DFT results

Pt₂Y₃Zn₉ in Immm
functional: r²SCAN
states at Fermi level with spin-orbit coupling: 0.41 per eV per atom
cohesive energy with spin-orbit coupling: 3.13 eV/atom

BaGeO₉Si₃ in P6̄c2
functional: r²SCAN
electron mass (in the ab plane): 0.64 m_e
electron mass (along c): 0.43 m_e

AuZnZr in P6̄m2
functional: r²SCAN
calculated band gap: 0.00 eV

MgMn4P2 in Cmmm
functional: r²SCAN
nearest neighbours (P–P): 2.24 Å
nearest neighbours (Mn–P): 2.36 Å
nearest neighbours (Mg–P): 3.06 Å